Simulation summary

According to r2SCAN molecular dynamics, the O knock-on in hafnia (HfO2) (monoclinic baddeleyite structure, axes a < b < c, β = 99°, bonded to 4 Hf, 192-atom cell at 0 K, kicked along [0.99 -1 -0.94], 71° from pointing at a bonded neighbour, on a line that passes 0.1 Å from the O atom 3.6 Å ahead) (remark: this method missed its lab check in oxides; may be off, as a trajectory didn't conserve energy well; from the kinematics of one head-on collision with a free atom) has a threshold H ion energy for any lasting displacement damage of 61.4 eV, a threshold He ion energy for any lasting displacement damage of 21.4 eV, a threshold B ion energy for any lasting displacement damage of 14.2 eV, a threshold F ion energy for any lasting displacement damage of 13.8 eV, a threshold Ar ion energy for any lasting displacement damage of 16.8 eV and a threshold As ion energy for any lasting displacement damage of 23.6 eV.